Calculated properties

Task: estimate the DFT-r2SCAN result for monoclinic Ni3Se4.
Answer: C44 36.5 GPa, C55 33.7 GPa, C66 35.6 GPa, C15 -6.9 GPa, C25 -1.0 GPa and C35 -10.6 GPa

Task: estimate the DFT-r2SCAN result for Ir2La2AsPO2 [P4mm].
Answer: La 5d partial density of states at the Fermi level per eV per La atom 0.16, La 4f partial density of states at the Fermi level per eV per La atom 0.072, Ir 5d partial density of states at the Fermi level per eV per Ir atom 0.33, As 4s partial density of states at the Fermi level per eV per As atom 0.010, As 4p partial density of states at the Fermi level per eV per As atom 0.39 and P 3p partial density of states at the Fermi level per eV per P atom 0.27

Q: What does DFT-r2SCAN give for BaSrCuGe2Si [Fmmm]?
A: The main component Vzz of the EFG tensor at Ge is 7.48 ×10²¹ V/m², the EFG asymmetry parameter η at the Ge site is 0.12, the absolute value of the nuclear quadrupole coupling constant of germanium is 35.5 MHz, the highest-frequency Ge NQR line is 5.90 MHz, the main component Vzz of the EFG tensor at Si is 2.47 ×10²¹ V/m² and the EFG asymmetry parameter η at the Si site is 0.56.

Task: estimate the r²SCAN+U result for ZnFeO5As [P212121].
Answer: occupation n_3d per Zn atom 9.9, mean energy of the filled zinc 3d states measured from the valence band edge -4.73 eV, occupation n_3d per Fe atom 5.6, mean energy of the filled iron 3d states measured from the valence band edge -5.74 eV, occupation n_4s per As atom 0.5 and mean energy of the filled arsenic 4s states measured from the valence band edge -9.37 eV

Q: What does r²SCAN+rVV10 shifted to the HSE06 gap give for IrHF6 [C2/m]?
A: The n(589 nm) at 19° from c is 1.57, the refractive index for 589 nm light polarised parallel to the b-axis is 1.82 and the refractive index n at 47° from [100] (λ = 589 nm) is 1.86.

Q: What does DFT-r2SCAN give for Sn4Zn3PtSr2 [P-4m2]?
A: The unscreened plasma energy of the conduction electrons is 4.91 eV, the lowest of the three principal unscreened plasma energies is 3.21 eV, the lowest plasmon excitation energy is 12.16 eV, the solar absorptance αs (opaque) is 37 %, the visible light transmittance of a 10 nm film is 24 % and the hyperbolic bandwidth is 0.00 eV.

Task: estimate the DFT-r2SCAN result for MnNb3S6 [P6322].
Answer: mean Mn Bader volume 10.9 Å3, mean Nb Bader volume 13.1 Å3 and mean S Bader volume 22.4 Å3

Task: estimate the DFT-r2SCAN result for ScZr2Sn [Cmcm] (remark: metallic, and in good metals electrons carry most of the heat).
Answer: K/μ 1.84, P-wave velocity VP 4.85 km s⁻¹, shear wave velocity 2.72 km s⁻¹, average acoustic velocity 3.03 km s⁻¹, characteristic Debye temperature Θ 314 K and minimum lattice contribution to the thermal conductivity 0.69 W/(m K)

Task: estimate the r²SCAN shifted to the HSE06 gap result for Au2YO4 [C2/c].
Answer: calculated offset of the absorption onset above the band gap 0.12 eV, photon energy at which the direct absorption coefficient reaches 10 μm⁻¹ 2.03 eV, coefficient of direct absorption for 589 nm light 31 per μm and ideal solar cell efficiency for a 0.5 μm thick absorber with direct absorption only 20.0 %

Task: estimate the DFT-r2SCAN result for MgZnO2 [P3m1].
Answer: K/μ 2.95, P-wave velocity VP 6.81 km s⁻¹, shear wave velocity 3.29 km s⁻¹, average acoustic velocity 3.70 km s⁻¹, characteristic Debye temperature Θ 484 K and minimum lattice contribution to the thermal conductivity 1.4 W/(m K)

Q: What does r²SCAN+rVV10 give for C14H10N2O5Zn [P2/c]?
A: The occupation n_2p per C atom is 2.6, the mean energy of the filled carbon 2p states measured from the valence band edge is -5.02 eV, the occupation n_2p per O atom is 4.9 and the mean energy of the filled oxygen 2p states measured from the valence band edge is -4.20 eV.

Task: estimate the DFT-HSE06 result for C6H4N2O10Zn [C2/c].
Answer: calculated smallest direct gap 3.08 eV and calculated band gap including spin-orbit coupling 3.08 eV